Calculated properties

monoclinic HfO2, substitutional Li on the Hf site, charge -3, no free-carrier scattering, 1e20 defects/cm³, axes a < b < c; PBEsol (partly with r²SCAN force constants) + T-matrix and Boltzmann transport (remark: the same calculation in r2SCAN missed its lab check on dopants that give free carriers; the defect's scattering is probably a little low; the host's anharmonic force constants fit less well than usual; rough, as an atom is too loosely held to be harmonic); a-axis phonon thermal conductivity at room temperature 9.18 W/m-K; κph (∥ b, T = 300 K) 10.5 W/m-K; lattice thermal conductivity perpendicular to the ab plane at room temperature 8.10 W/m-K
4-atom Pd cluster on CH3-terminated Si(111), with one CH3 per top-layer Si atom, lowest form found, unreacted with the surface; PBEsol (remark: the same calculation in r2SCAN+rVV10 missed its lab check; may include a change of the surface itself; an atom lies within the surface; includes the cost of raising sunken adatoms to the surface; a much lower form may have been missed; rests on an intact structure that is metastable against reacting with the surface; a cluster reacted with the surface in this method; the flat form isn't level); energy gain per atom on clustering of isolated adatoms (positive if clustering is favourable) -1.70 eV; adatom detachment energy (one atom, final state an isolated adatom) -1.54 eV
amorphous Si3N4 with 4.3 NH2 and 4.3 NH per 100 Å² of surface, reaction N-H* + Si2H6 → N-SiH2(SiH3)* + H2, 1.16 nm² cell; r²SCAN+rVV10 (remark: not checked against measurements; its edge-sharing tetrahedra may be unusually reactive; one patch of a glass that a learned potential made; the slab has a lower form); reaction energy to the adsorbed products, relative to the separated reactants -0.68 eV; ΔE_rxn (separated reactants → separated products) -0.62 eV; E_des of the gaseous product 0.06 eV
SiON wet-etch step in which HF cleaves the Si-O bond of the model cluster Si(NH2)2(OH)-OSiH3 in water, 3 further explicit waters, etchant at 1 mol/L, associative path; r²SCAN-D4/SMD//B3LYP-D4 (remark: this method missed its lab check; probably overstates the barrier, as another protonated group would leave first); Gibbs energy of activation at 25 °C taken as the largest increase from the reactants or any preceding minimum 64.1 kJ/mol; common logarithm of the transition-state theory (TST) rate per bond per second in 1 molar etchant at 25 °C 1.6
gas-phase dissociative electron attachment e⁻ + GeF4(NHMe2) → GeF3(NHMe2)⁻ (as loosely held pieces) + F; r²SCAN-D4//ωB97X-D3(BJ) (remark: not checked against measurements); thermochemical threshold at 0 K 2.17 eV
stack of MoS2, MoS2 and WS2 (bottom to top) in AbA CaC BcB stacking, sites lettered from the bottom, anions in capitals, strained to a common lattice; optB86b-vdW (remark: not checked against measurements); valence band maximum with respect to the top-surface vacuum level -5.442 eV; energy of the conduction band bottom with the top-side vacuum level set to zero -4.301 eV
amorphous Al2O3 with 7.2 OH per nm², I atom (bonded to Si) of intact adsorbed SiI4, coverage 0.90 per nm²; HSE06 ΔSCF on r²SCAN+rVV10 geometries (remark: not checked against measurements; one small patch, and a learned potential made the glass; the surface is metastable, as it has a lower form; at best metastable, as a reacted form is lower); chemical shift ΔEb of the iodine 3d5/2 binding energy relative to iodine bonded to silicon in SiI4 vapour -3.05 eV
the product complex of the gas-phase ligand exchange Zn(CH3)2 + AlH3 → ZnH(CH3) + AlH2(CH3), singlet; ωB97M-V//ωB97X-D3(BJ) (remark: not checked against measurements); 298 K enthalpy referenced to the isolated reactants -111.3 kJ/mol
Cl on O's site in amorphous Ga-Zn oxide (Ga:Zn = 1:1), at an O site originally bonded to Ga at 1.84 Å, Ga at 1.89 Å, Zn at 1.91 Å, Fermi level at the conduction band minimum, against ½Cl2 and ½O2; HISS (remark: a learned potential made the glass; not checked against measurements; one site in one model; includes a lasting rearrangement of the glass); defect formation energy, q = -1 2.17 eV
CH3C(CH)OH adsorbed on Mo(110); rev-vdW-DF2; nearest surface Mo distance from adsorbate C 2.18 Å; nearest surface Mo distance from adsorbate H 2.14 Å; nearest surface Mo distance from adsorbate O 2.20 Å; max. C-H bond length (adsorbate) 1.14 Å; longest C-C bond length in the adsorbate 1.51 Å; internal C-O bond length of the adsorbate 1.48 Å
Al3Sc [Pm-3m, no. 221], substitutional Mg on the Sc site, rich limits set by the pure elements or spontaneous vacancies, ignoring other compounds; r2SCAN (remark: not checked against measurements); defect formation energy of dissolved Mg, Al-rich chemical potentials, bulk Mg reference 0.34 eV; defect formation energy of dissolved Mg, Sc-rich chemical potentials, bulk Mg reference 2.31 eV
gaseous Cu(NHMe)⁺, doublet, cation of: (methylamido)copper; ωB97X-D3(BJ); copper–nitrogen distance 1.886 Å
clean Si0.75Ge0.25(001)-2×1, band of the wag of SiH2 bonded to Si (mixed with the wag of H bonded to two Si; one mode per cell) at the reacting site after the step Si2H6(g) → Si2H5* + H* (at the two atoms of one dimer (bare Si and bare Si)), 2.4 nm² cell; r²SCAN+rVV10 (remark: not checked against measurements; this method's intensities are noisy on Si and Ge, and weak ones by twofold or more; the product may have lower forms); IR intensity per cell with the field normal to the surface 25 km/mol
reaction Me-amd* + HI* → HMe-amd* + I* on Ru(0001), HMe-amd: N,N'-dimethylacetamidine, Me-amd: N,N'-dimethylacetamidinate; rev-vdW-DF2 (remark: not checked against measurements); ΔE_rxn (species adsorbed separately) -2.07 eV
0.25 ML O(fcc)/Ir(111)-(2×2), O atom (bonded to C; one of 6 alike) of intact adsorbed dicobalt hexacarbonyl tert-butylacetylene, coverage 0.98 per nm²; r²SCAN on r²SCAN+rVV10 geometries (remark: at best metastable, as a reacted form is lower; a charge-transfer final state, so the main line may lie higher); Q_Bader of O (final state, incl. core-hole charge) -0.72 e; number of electrons gained by the adsorbate on core-hole formation from Bader analysis, which overestimates the charge transfer 0.83
RuAl [Pm-3m, no. 221], self-supporting film (orientation (111), thickness 1.12 nm), 13 atomic layers, both faces Al-terminated, 300 K, current along [1-21]; RPBE on rescaled r²SCAN geometries (remark: not checked against measurements); ballistic conductance per unit width at E − EF = -0.2 eV 12.3 G₀/nm; ballistic conductance per unit width at E − EF = -0.1 eV 11.1 G₀/nm; ballistic conductance per unit width at E − EF = +0.1 eV 8.75 G₀/nm; ballistic conductance per unit width at E − EF = +0.2 eV 7.42 G₀/nm